[GGA-PBEsol] Ru in Fm-3m, in biaxial tension in (110), equal strains in the plane, free along its normal: mean in-plane true stress (at 0.8% biaxial strain) = 5.61 GPa, mean in-plane true stress (at 2% biaxial strain) = 13.3 GPa
[RPBE] CoAl in Pm-3m, in biaxial tension in (110), equal strains in the plane, free along its normal: mean in-plane true stress (at 0.8% biaxial strain) = 2.81 GPa, mean in-plane true stress (at 2% biaxial strain) = 6.54 GPa, mean in-plane true stress (at 4% biaxial strain) = 11.6 GPa, mean in-plane true stress (at 6% biaxial strain) = 15.5 GPa, mean in-plane true stress (at 8% biaxial strain) = 18.4 GPa, mean in-plane true stress (at 10% biaxial strain) = 20.3 GPa